{"formula": "YScB4", "sg": "Pmmm", "xc": "DFT-PBEsol", "longitudinal sound speed in the polycrystalline material [km s⁻¹]": 9.607, "speed of sound (shear waves, polycrystal) [km s⁻¹]": 6.211, "Debye temperature from elastic constants [K]": 915.9}
{"formula": "TiSiC2", "sg": "P-4m2", "case": "biaxial ε∥ = +1%, (110) plane", "xc": "DFT-PBEsol", "unit cell dimension a [Å]": 3.170, "unit-cell parameter c [Å]": 4.652, "density ρ [g/cc]": 3.554, "mean nearest-neighbor separation [Å]": 1.939, "minimum first-shell distance around Si [Å]": 1.912, "maximum first-shell Si–neighbour separation r_max [Å]": 1.912}